DFT (r2SCAN) predicts that rock-salt InN (Fm-3m) has a maximum directional lattice thermal conductivity at room temperature from the Boltzmann transport equation with r2SCAN of 14.38 W/mK, a κ-weighted median phonon MFP (r2SCAN, BTE, 300 K) of 55.1 nm, a κ_L (avg., isotopically pure, 300 K, r2SCAN-BTE) of 14.39 W/mK and a relative weight of four-phonon processes in the scattering of heat-conducting phonons at room temperature (r2SCAN Boltzmann transport) of 9 %.

DFT (r2SCAN) predicts that Sm2O2Te (I4/mmm) (temperature: 300) has a maximum directional lattice thermal conductivity at room temperature from the Boltzmann transport equation with r2SCAN of 7.91 W/mK, a κ_L (avg., isotopically pure, 300 K, r2SCAN-BTE) of 6.23 W/mK, a relative weight of four-phonon processes in the scattering of heat-conducting phonons at room temperature (r2SCAN Boltzmann transport) of 12 % and a κ-weighted median phonon MFP (r2SCAN, BTE, 300 K) of 9.9 nm.